Ac1 Na1 Se2 Sr2 Te2 [P2/m], +1% [010] uniaxial strain by DFT (PBEsol) -> mean atomic volume 32.7 Å³ per atom
Cs2BaCaZnSe4 [Cm], +2% biaxial strain in the (010) plane by DFT (r2SCAN) -> first-shell Ca bond distance (max.) 2.800 Å, out-of-plane strain normal to (010) -1.130 %